Computed values

- PtS6SnTi (space group Cm), free-standing 2D crystal, 1-layer: r2SCAN+SOC mh* (harmonic average over directions) 0.362 mₑ
- AsNa2Tl (space group P21/m), neutral interstitial hydrogen, 32-atom cell, μi = μi(pure element): HSE (remark: doubtful: it includes the strain energy of another functional's geometry) formation enthalpy 0.77 eV
- La2PtPd5 (space group Pbam): r²SCAN DOS within ~0.4 eV of EF 0.296 states/eV per atom
- CoRh4 (space group C2/m): GGA-PBEsol atomic volume 13.0 Å³ per atom
- hexagonal OZr(10-11) slab (space group P-62m), t_film = 5.2 Å: r²SCAN work function Φ 3.12 eV
- In4LiMgSr6 (space group C2/m): MACE-MPA-0 (machine-learned potential) atomic volume 34.8 Å³ per atom
- Cu3Ni2Pt(11-20) slab (space group P-6m2), t_film = 5.2 Å: HSE calculated band-gap energy 0.00 eV
- HfSe8SnZr2 (space group P-3m1), substitutional gallium on the tin site, on 1 of 4 sublattice sites: rVV10 substitution energy 0.44 eV
- hcp Ca(0001) slab, t_film = 19.2 Å: HSE work function Φ 3.08 eV [measured: Ca (Fm-3m): work function 2.8 eV (polycrystal, averaged literature data)]
- In7Mg (space group Fm-3m), neutral indium vacancy (next to 10 In and 2 Mg), in the magnesium-rich limit, using a cell of 32 atoms: r²SCAN (remark: doubtful) formation enthalpy 0.09 eV
- Ga4Ni3RhY2 (space group C222): MGGAC DOS within ~0.4 eV of EF 0.579 states/eV per atom
- Al6CuRh5(001) slab (space group Immm), t_film = 12.8 Å: r2SCAN+rVV10+SOC DOS within ~0.2 eV of EF 0.356 states/eV per atom